PdAg₄Sn (C2/m) by TM => theoretical bandgap 0.00 eV
Co3Cu, (11-20) film, about 7 Å thick ({110} on the underlying cubic axes), with Pd for the outermost Cu by HSE06 => theoretical bandgap 0.00 eV
ordered Sr₀.₅Ca₀.₅NbO₃ (I4̄2m) by HSE12s => theoretical bandgap 0.00 eV
CoPd₅ (Cmmm), (100) facet, 7.6 Å film by HSE03 => theoretical bandgap 0.00 eV
ordered AgTe₀.₅SSe₀.₅ (Cmc2₁), (010) facet, 12.6 Å film by HSE06 => theoretical bandgap 2.14 eV
Fe₂Co (P3̄m1), (101̄0) facet, 13.7 Å film by r2SCAN => theoretical bandgap 0.00 eV
ordered Bi₂Se₂Te₀.₅S₀.₅ (C2/m) by HSE06 => theoretical bandgap 0.87 eV
TaMo₁₀ (C2/m) by r²SCAN+SOC => theoretical bandgap 0.00 eV
PtAg₅, (101̄0) thin film, about 13 Å thick ({11-20} on the underlying hexagonal axes) by HSE06 => theoretical bandgap 0.00 eV
PbCl3 (Fm-3m) by r2SCAN => theoretical bandgap 0.49 eV
TiTaMoRh (F4̄3m), (110) facet, 6.6 Å film by r2SCAN => theoretical bandgap 0.00 eV
MnCo₅Ga₂ (I4/mmm), (100) facet, 8.0 Å film by r2SCAN => theoretical bandgap 0.00 eV